{"compound": "CrFe₄Mn₃Ti₃Zr", "space_group": "Cm, no. 8", "system": "(010) surface", "method": "DFT-r2SCAN", "surface energy [J/m²]": 2.22}
{"compound": "ZrMn2Ir3", "space_group": "P-3m1", "system": "(10-11) surface", "method": "DFT-r2SCAN", "surface energy [J/m²]": 2.17}
{"compound": "LaLi₂O₆V₂", "space_group": "P4/mmm, no. 123", "system": "(211) surface", "method": "DFT-r2SCAN", "surface energy [J/m²]": 1.20}
{"compound": "Lu2Ta3ReRu8OsSn5", "space_group": "P1", "system": "(3-10) surface", "method": "DFT-r2SCAN", "surface energy [J/m²]": 2.13}
{"compound": "GeTc2O6", "space_group": "P42/mnm", "system": "(101) surface", "method": "DFT-r2SCAN", "surface energy [J/m²]": 1.85}
{"compound": "CuLiTe", "space_group": "P6₃mc, no. 186", "system": "(10-12) surface", "method": "r2SCAN+rVV10", "surface energy [J/m²]": 0.60}
{"compound": "In2SbAs", "space_group": "P3m1", "system": "(10-10) surface", "method": "r2SCAN+rVV10", "surface energy [J/m²]": 0.50}
{"compound": "Ag₂Rb₈S₈W", "space_group": "C2, no. 5", "system": "(100) surface", "method": "DFT-r2SCAN", "surface energy [J/m²]": 0.35}
{"compound": "Ag₂O₃Se", "space_group": "P2₁/c, no. 14", "system": "(110) surface", "method": "r2SCAN+rVV10", "surface energy [J/m²]": 0.55}
{"compound": "Na2BeSiO4", "space_group": "I-4", "system": "(101) surface", "method": "DFT-r2SCAN", "remark": "may be polar", "surface energy [J/m²]": 0.99}
{"compound": "Sr3VO6", "space_group": "Cmc21", "system": "(100) surface", "method": "DFT-r2SCAN", "surface energy [J/m²]": 0.69}
{"compound": "chalcopyrite As₂MgSi", "system": "(116) surface", "method": "DFT-r2SCAN", "surface energy [J/m²]": 0.86}
{"compound": "UTi", "space_group": "Pmma", "system": "(001) surface", "method": "DFT-PBEsol", "surface energy [J/m²]": 2.38}
{"compound": "B₄Be₄H₂₁Li", "space_group": "I4, no. 79", "system": "(112) surface", "method": "DFT-r2SCAN", "surface energy [J/m²]": 0.04}
{"compound": "B₃Co₄Mn₂", "space_group": "Pmma, no. 51", "system": "(211) surface", "method": "DFT-r2SCAN", "surface energy [J/m²]": 2.68}
{"compound": "AgAlTe₂", "space_group": "Pmc2₁, no. 26", "system": "(010) surface", "method": "DFT-r2SCAN", "surface energy [J/m²]": 0.15}